Q: What does revPBE give for TiHfSr2N4 (C2/m)?
A: The formation energy is -1.36 eV/atom.

Q: What does DFT-PBEsol give for ordered Ca0.5Ba0.5S (R-3m)?
A: The formation energy is -2.14 eV/atom.